Calculated properties

1. ordered Sr<sub>0.75</sub>Ca<sub>0.25</sub>Si<sub>2</sub> (R32, rhombohedral), neutral Si monovacancy (V<sub>Si</sub>) (site 1 of 2), 24-atom simulation cell, with respect to the elemental phases: SCAN (remark: doubtful: it includes the strain energy of another functional's geometry) formation energy 1.2 eV
2. ScSbSe<sub>2</sub>Te (R3m, rhombohedral), neutral Se-on-Te antisite (Se<sub>Te</sub>) (next to 3 Sb), 30-atom simulation cell, with respect to the elemental phases: PBE+D3(BJ) formation energy -0.3 eV
3. Hf<sub>3</sub>Sb<sub>2</sub>S<sub>3</sub> (10-10) surface (P-62m, hexagonal), slab thickness = 18.8 Å: DFT (LDA) work function 4.6 eV
4. Ga<sub>2</sub>NP (100) surface (Pmn2<sub>1</sub>, orthorhombic), slab thickness = 5.2 Å: DFT (PBEsol) electron affinity 4.1 eV
5. Hg<sub>2</sub>ZnTe<sub>3</sub> (C2, monoclinic): DFT (PBEsol) lattice constant a 7.431 Å, lattice constant b 4.571 Å, lattice constant c 10.05 Å
6. HfZr<sub>5</sub>N<sub>6</sub> (P-1, triclinic): DFT (PBE) density of states within about 0.4 eV of the Fermi level 0.316 states/eV per atom
7. Sr3As2O8 (R-3m), Ge substituting for As, 1 in 4: r²SCAN+D3(BJ) net spin moment of the cell 1 μB, largest spin moment on one atom 0.218 μB
8. Cu<sub>3</sub>Ni<sub>5</sub> (I4/mmm, tetragonal), Mn dopant on a Cu site (Mn<sub>Cu</sub>) (next to 4 Cu and 8 Ni), x_Mn = 8.33%: DFT (PBE) (remark: doubtful) density of states within about 0.4 eV of the Fermi level 1.175 states/eV per atom, spin polarisation near the Fermi level -37.08 %
9. Sc<sub>5</sub>In<sub>2</sub>N<sub>7</sub> (Immm, orthorhombic), Hg dopant on an In site (Hg<sub>In</sub>), 1 in every 4 substituted: r²SCANh (remark: doubtful) net spin moment of the cell 0.000 μB, largest spin moment on one atom 0.000 μB
10. TiTaSi2 (R-3m), (11-20) surface, 3.6 Å film: optB86b-vdW density of states within about 0.2 eV of the Fermi level 0.659 states/eV per atom
11. ZrO2 (P42/nmc), (100) surface, 5.3 Å film: DFT (LDA) calculated band gap 2.5 eV; vs expt.: bulk ZrO2 (tetragonal, P42/nmc): band gap = 5.78 eV (direct)
12. Li<sub>3</sub>NbTe<sub>3</sub>S (R3m, rhombohedral): HSE06@PBE calculated band gap 2.4 eV